{"formula": "MgHgZn2Se4", "sg": "I-42m", "case": "interstitial F", "xc": "r²SCAN+rVV10", "partial atomic volume of a single added F atom [Å3]": 2.1, "M_tot(host cell + one F atom) − M_tot(host cell) [μB]": 0.00}
{"formula": "HfNb3C4", "sg": "Pm-3m", "case": "interstitial fluorine atom", "xc": "r²SCAN", "remark": "with one C atom pushed out of its site", "partial atomic volume of a single added F atom [Å3]": 14.6}